At the r2SCAN+rVV10 level, NiAs-type zirconium monotelluride shows a crystal density of 7.62 g/cm^3, a cohesion energy of 5.24 eV per atom and a DOS at E_F of 0.356 per eV per atom.